Crystal & Case & Functional & Remark & Log10 of the uptake rate on oxidised TiN over that on SiO2 (150 °C) & Log10 of the uptake rate on oxidised TiN over that on SiO2 (250 °C) & Log10 of the uptake rate on oxidised TiN over that on SiO2 (350 °C) \\
\hline
TiN(111) with a full O layer on the sites of the next N layer and one third of the O terminated by H, versus amorphous SiO$_2$ (4.1 OH/nm²) & initial uptake of pentakis(dimethylamido)tantalum with no inhibitor, partial pressure of the precursor: 10 Pa & transition-state theory on r2SCAN+rVV10 (no better than guessing on published processes) & this method missed its lab check on sticking probabilities; first steps on ideal surfaces, not a film's selectivity; one patch of a glass that a learned potential made; the slab has a lower form; this approach missed its lab check on selectivity; uptake on oxidised TiN is rough & -15.1 & -14.1 & -13.4 \\